Computed values

Within DFT-r2SCAN, copper metaphosphate in C2/c, monoclinic is found to have an electrons per atom (filled shells, Cu 3d) of 9.2, a band centre from the valence band top (filled shells, Cu 3d) of -1.81 eV, an electrons per atom (filled shells, P 3p) of 1.1, a band centre from the valence band top (filled shells, P 3p) of -6.62 eV, an electrons per atom (filled shells, O 2p) of 4.9 and a band centre from the valence band top (filled shells, O 2p) of -4.01 eV.

Mn₃ZnC₂ in P6₃/mmc, hexagonal was studied in DFT-r2SCAN, where its interband ε2 (0.5 eV) equals 53, its interband ε2 (0.75 eV) equals 37, its interband ε2 (1 eV) equals 31, its interband ε2 (1.25 eV) equals 30, its interband ε2 (1.5 eV) equals 30 and its interband ε2 (2 eV) equals 22.

Within DFT-r2SCAN, Sc6MgNi2 in Immm is found to have an electrons per atom (filled shells, Sc 3d) of 1.9, a band centre from the Fermi level (filled shells, Sc 3d) of -1.22 eV, an electrons per atom (filled shells, Ni 3d) of 8.9 and a band centre from the Fermi level (filled shells, Ni 3d) of -2.27 eV.

Within DFT-r2SCAN, Y₃Ag₄Ga₂ in C2/m, monoclinic is found to have a permittivity at 633 nm (ε1) of -7.8 and a permittivity at 633 nm (ε2) of 12.

Cu4Au3 in Immm was studied in DFT-r2SCAN, where its mean interband ε2 from 800 to 2500 nm equals 22.

LiAlCr₄Te₈ in F4̄3m, cubic was studied in r2SCAN+rVV10, where its energy above hull equals 12 meV/atom, its cohesive energy equals 3.43 eV/atom, its density equals 5.64 g/cm³ and its formation energy with spin-orbit coupling equals -0.541 eV/atom.

Ni₂FePaO₆ in R3, rhombohedral was studied in r2SCAN+U shifted to the HSE06 gap, where its refractive index at long wavelengths equals 2.21, its electronic permittivity equals 4.90, its refractive index at 589 nm equals 2.30, its birefringence at long wavelengths equals 0.014, its birefringence at 589 nm equals 0.014 and its Abbe number equals 19.

Zr₂Pt₉Au in P4/mmm, tetragonal was studied in DFT-r2SCAN, where its electrons per atom (filled shells, Zr 4d) equals 2.9, its band centre from the Fermi level (filled shells, Zr 4d) equals -3.73 eV, its electrons per atom (filled shells, Pt 5d) equals 9.0, its band centre from the Fermi level (filled shells, Pt 5d) equals -3.38 eV, its electrons per atom (filled shells, Au 5d) equals 9.7 and its band centre from the Fermi level (filled shells, Au 5d) equals -4.19 eV.